DFT results

Cr2GaN in P63/mmc, Al substituting for Cr, 1 in 16
functional: BEEF-vdW
remark: doubtful: the cells may be in different spin or electronic states, so their differences needn't come from the stated change
density of states within about 0.4 eV of the Fermi level: 0.708 states/eV per atom
spin polarisation near the Fermi level: 8.52 %
net spin moment of the cell: 10.41 μB
largest spin moment on one atom: 1.865 μB

FeAl2 in Fd-3m, neutral Al vacancy (12-fold site), 24-atom cell
functional: SCAN+rVV10
density of states within about 0.4 eV of the Fermi level: 0.667 states/eV per atom

La2Cu4GeP3 in P-4m2, #115
functional: r²SCAN+SOC
density of states within about 0.4 eV of the Fermi level: 0.162 states/eV per atom

Mg2Sc2Ir4B in I4/mmm, Al substituting for Mg, 1 in 8
functional: HSE12
density of states within about 0.4 eV of the Fermi level: 0.177 states/eV per atom

SrLaPt2P2 in P63/mmc, #194, neutral Pt self-interstitial (Pt_i), 48 atoms/cell
functional: r²SCAN+D3(BJ)-ATM
density of states within about 0.4 eV of the Fermi level: 0.294 states/eV per atom

Hf3Ta4NbC8 in P2/m
functional: rev-vdW-DF2
density of states within about 0.4 eV of the Fermi level: 0.276 states/eV per atom

W2Fe3P in P63/mmc, #194, Te substitutional on P (TeP), on 1 of 6 sublattice sites
functional: DFT (PBEsol)
density of states within about 0.4 eV of the Fermi level: 1.201 states/eV per atom
spin polarisation near the Fermi level: -25.00 %
net spin moment of the cell: 12.37 μB
largest spin moment on one atom: 0.888 μB

AgCu2Al in P4mm, neutral Ag-on-Cu antisite (8-fold site), 32-atom cell
functional: DFT-LDA
density of states within about 0.4 eV of the Fermi level: 0.261 states/eV per atom

L12 Fe3Ga, Mo substitutional on Ga (MoGa), on 1 of 8 sublattice sites
functional: AM05
remark: doubtful
density of states within about 0.4 eV of the Fermi level: 0.766 states/eV per atom
spin polarisation near the Fermi level: -42.15 %
net spin moment of the cell: 52.74 μB
largest spin moment on one atom: 2.317 μB

Ag4TeSe2S3 in C2/m, #12
functional: BEEF-vdW
density of states within about 0.4 eV of the Fermi level: 0.496 states/eV per atom

W3Pt in Pm-3n, #223
functional: DFT (PBEsol)
density of states within about 0.4 eV of the Fermi level: 0.876 states/eV per atom

RhCo2NiAg2 in P1
functional: HSE06 hybrid DFT
density of states within about 0.4 eV of the Fermi level: 0.340 states/eV per atom
spin polarisation near the Fermi level: -24.98 %
largest spin moment on one atom: 2.289 μB

Ti2ZnSb3 in P-4m2, #115
functional: MS-B86bl
density of states within about 0.4 eV of the Fermi level: 0.643 states/eV per atom

AgAl7 in P4/mmm, neutral Al interstitial, 32-atom cell
functional: HSE06 hybrid DFT
density of states within about 0.4 eV of the Fermi level: 0.309 states/eV per atom

SrTiVO5 in C2/c, #15, neutral vanadium vacancy (Vac_V), 32 atoms/cell
functional: HSE06 hybrid DFT
density of states within about 0.4 eV of the Fermi level: 0.072 states/eV per atom
spin polarisation near the Fermi level: -99.98 %
net spin moment of the cell: 1 μB
largest spin moment on one atom: 0.259 μB

TaNi9Sb2 in P4/mmm, #123
functional: DFT-LDA
density of states within about 0.4 eV of the Fermi level: 0.661 states/eV per atom